Formula & Space group & Theory & Remark & E$_{form}$ [eV atom⁻¹] & experimental value \\
\hline
Zr$_3$Nb$_3$Au$_2$ & R32 & optB88-vdW & doubtful: it includes the strain energy of another functional's geometry & -0.25 & - \\
Au$_3$Ag$_2$In$_2$ & C2/m & MS-PBEl & doubtful: it includes the strain energy of another functional's geometry & -0.11 & - \\
Cd4ZnS4Te & I-4m2 & PET-OMat-S (machine-learned potential) & - & -0.61 & - \\
ScZrIn & P6$_3$/mmc & DFT (r2SCAN) & - & -0.40 & - \\
TaRuCu$_2$ & I4/mmm & hybrid DFT (HSE06) & doubtful: it includes the strain energy of another functional's geometry & -0.13 & - \\
wurtzite indium(III) arsenide & P6$_3$mc & DFT (r2SCAN) & - & -0.38 & InAs (F-43m): formation enthalpy = -13.5 kcal/mol (298 K) \\
Ni2Al5 & C2/c & DFT-PBEsol & - & -0.43 & - \\
YAl$_2$InN$_4$ & C2/m & AM05 & doubtful: it includes the strain energy of another functional's geometry & -0.84 & - \\
Li$_2$CdSiS$_4$ & I$\bar{4}$ & DFT-PBEsol & - & -1.00 & - \\
barium magnesium fluoride & Cmc2$_1$ & DFT (r2SCAN) & - & -4.02 & - \\
Sc$_5$Sb$_4$Te & I4/m & DFT-PBEsol & - & -1.06 & - \\
ZrMn$_6$AlSn$_5$ & P$\bar{6}$m2 & hybrid DFT (HSE06) & doubtful & -0.12 & - \\
Ti$_2$Nb & I4/mmm & DFT-PBEsol & - & 0.05 & - \\
YSc$_2$Sb$_3$ & I4/mmm & DFT-PBEsol & - & -1.04 & - \\
Co$_5$Al$_5$Ga & Imm2 & DFT (r2SCAN) & - & -0.46 & - \\
LaYAuZn & P4mm & SCAN+rVV10 & doubtful: it includes the strain energy of another functional's geometry & -0.73 & - \\